compound & space group & system & functional & remark & result \\
\hline
amorphous In-Ga oxide (In:Ga = 2:1) & - & O atom (bonded to 3 In and 1 Ga; 2.69 Å from the defect) at interstitial H (charge -1; as H on metal; nearest metals In at 1.8 Å, In at 2.2 Å, In at 2.5 Å, In at 3.0 Å and In at 3.2 Å) & LAK on r2SCAN geometries & such values missed their lab check; a learned potential made the glass; usually not the lowest form at this charge; includes a lasting rearrangement of the glass & quadrupole coupling C_Q of ¹⁷O -2.32 MHz \\
gaseous CH2FI & - & name: fluoroiodomethane & r2SCAN-D4//ωB97X-D3(BJ) & not checked against measurements; not a one-electron transition, so may not be a spectrum's first strong band & anion vertical detachment energy (the anion is in loosely held pieces) 3.08 eV \\
interstitial H in amorphous In-Ga-Zn oxide (In:Ga:Zn = 3:2:1) & - & charge -1, with H bonded to In at 1.76 Å, In at 2.23 Å, and 2.57 Å from the nearest O & r2SCAN meta-GGA & a learned potential made the glass; this method's wavenumbers just missed their lab check & highest harmonic wavenumber of H 1658 cm-1; Bader charge of H -0.39 e \\
reaction Ru(chd)(CO)* → Ru(CO)* + chd* on Ru(10-11) & - & chd: 1,3-cyclohexadiene & RPBE//rev-vdW-DF2 & this method puts whole depositions too far uphill & reaction energy (each species adsorbed separately) 0.09 eV \\
bare Ru(0001) versus methylated amorphous SiO2 (a model of SiOCH), with 2.8 Si-CH3 and 1.4 OH per nm² & - & initial uptake of (1,3-cyclohexadiene)(p-cymene)ruthenium after the inhibitor acetylacetone (enol) (100 Pa; a full layer wherever it stays), precursor at 10 Pa & transition-state theory on optB88-vdW//r2SCAN+rVV10 (no better than guessing on published processes) & r2SCAN+rVV10 missed its lab check on sticking probabilities; first steps on ideal surfaces, not a film's selectivity; one patch of a glass that a learned potential made; the limits are for a further step that takes 1 s or no time; the slab may have a lower form; this approach missed its lab check on selectivity; uptake on Ru(0001) is rough; uptake on SiOCH may be too low & lower limit of log10 of the uptake rate on Ru(0001) over that on SiOCH (150 °C) -9.1; lower limit of log10 of the uptake rate on Ru(0001) over that on SiOCH (250 °C) -7.3; lower limit of log10 of the uptake rate on Ru(0001) over that on SiOCH (350 °C) -6.0; upper limit of log10 of the uptake rate on Ru(0001) over that on SiOCH (150 °C) -3.4; upper limit of log10 of the uptake rate on Ru(0001) over that on SiOCH (250 °C) -0.2; upper limit of log10 of the uptake rate on Ru(0001) over that on SiOCH (350 °C) 2.0 \\
InGaZnO₄ (IGZO) & P2/m & Li_Zn, with its cations ordered, in its lowest form at each charge & HSE06 hybrid DFT & the supercell may bias an open shell's anisotropy; not checked against measurements & slope of the formation energy with tensile biaxial strain in the (001) plane (charge +1, Fermi level at the valence band top) 45 meV/%; slope of the formation energy with tensile strain under uniaxial stress along [100] (charge +1, Fermi level at the valence band top) 1 meV/% \\
bare TiSi₂(001) in the C54 phase & - & HfCl4 adsorbed on a full inhibitor layer of 3-hexyne (bound by hexyne → C6H9* + H*; 2.6 per nm²), 1.57 nm² cell, gas at 10 Pa & transition-state theory on r2SCAN+rVV10 & not checked against measurements; the slab has a lower form; with estimated vibrations & log10 of the equilibrium fractional coverage by the intact molecule, ignoring reactions (250 °C) -9.1 \\
Si(100)-(2×1) surface made up of H–Si–Si–NH₂ dimers with all NH₂ groups on one side of the row & - & band of the symmetric N-H stretch of NH2 bonded to Si (4 modes per cell), 1.2 nm² cell & r2SCAN+rVV10 & not checked against measurements; this method's intensities are noisy on Si and Ge, and weak ones by twofold or more & infrared intensity (per cell, field normal to the surface) 8.4 km/mol \\